Within DFT-PBEsol, VWAl in #63 is found to have a min. optical phonon freq. at Γ (imag. as negative) of 69.32 1/cm, an EPC constant λ of 0.266 and an electronic mean free path at T = 300 K of 9.933 nm.